Calculated properties

trigonal Co8MoNb2Ta in P3m1, No. 156, at 2.5 GPa
functional: hybrid DFT (HSE06)
computed band-gap energy: 0.00 eV

Cr3Si-type Mo3Si, +3% biaxial strain in the (001) plane
functional: DFT (r2SCAN)
computed band-gap energy: 0.00 eV
lab value: unstrained Mo3Si (Pm-3n): band gap = 0 eV (a metal, no gap)

WAu3 in Pmmn
functional: OFR2
computed band-gap energy: 0.00 eV

monoclinic Al3Te2Se2 in C2/m, No. 12, -0.75% biaxial strain in the (100) plane
functional: r2SCAN+rVV10
computed band-gap energy: 0.00 eV

CsCl-type GaRu, -0.75% biaxial strain in the (001) plane
functional: HSEsol
computed band-gap energy: 0.00 eV

rhombohedral Sc6SnTe10 in R-3m, No. 166
functional: r2SCAN+D3(BJ)
computed band-gap energy: 0.28 eV

monoclinic Al5AgNi2Co2 in P2/m, No. 10, at 4 GPa
functional: optB88-vdW
computed band-gap energy: 0.00 eV

rhombohedral CuCoY2O6 in R-3, No. 148
functional: hybrid DFT (HSE06)
remark: doubtful
computed band-gap energy: 1.88 eV

vacancy-ordered double perovskite Rb2PtCl6 in Fm-3m, +1% biaxial strain in the (001) plane, other dimensions held
functional: GW (G₀W₀@HSE06)
computed band-gap energy: 4.86 eV

UV2O6 in C2/m
functional: DFT (r2SCAN)
remark: doubtful
computed band-gap energy: 0.00 eV

Tl2PdSe2 in Immm
functional: AM05
computed band-gap energy: 0.00 eV

Co4Cu5Ni in P2/m, -0.8% uniaxial strain along [100]
functional: DFT (r2SCAN)
computed band-gap energy: 0.00 eV